* InSbO4 (Cmmm): a calculation of effective masses (r²SCAN on HSE06's structure, without spin-orbit coupling) average hole effective mass 1.72 m₀, conduction-band density of states effective mass 0.23 m₀, m*_e along the lightest axis 0.20 m₀, heaviest principal electron mass 0.29 m₀, CB to CB+1 separation ΔE at the CBM k-point 4.00 eV, DOS effective mass m_d* for holes 1.67 m₀
* Li₄CuCl₅ (Cmmm, #65): r²SCAN+rVV10, averaged at 300 K average hole effective mass 1.01 m₀
* HgZnS2 (Pmc21): r²SCAN+rVV10, averaged at 300 K average hole effective mass 0.67 m₀
* 1T-zirconium diselenide (P3̄m1, #164): r²SCAN+D4, averaged at 300 K average hole effective mass 0.56 m₀
* SnGe₂O₆ (P3̄1m, #162): a calculation of effective masses (r²SCAN on HSE06's structure, without spin-orbit coupling) average hole effective mass 3.81 m₀, conduction-band density of states effective mass 0.23 m₀, m*_e along the lightest axis 0.24 m₀, heaviest principal electron mass 0.24 m₀, CB to CB+1 separation ΔE at the CBM k-point 5.00 eV, DOS effective mass m_d* for holes 17.36 m₀
* SrPdCl₆ (F4̄3m, #216): r²SCAN+rVV10, averaged at 300 K average hole effective mass 1.74 m₀
* CsPb₂Nb₃O₁₀ (Pmc2₁, #26): r²SCAN, averaged at 300 K average hole effective mass 0.91 m₀
* rhombohedral pyrochlore La₃Zn₂Sb₃O₁₄: r²SCAN, averaged at 300 K average hole effective mass 1.66 m₀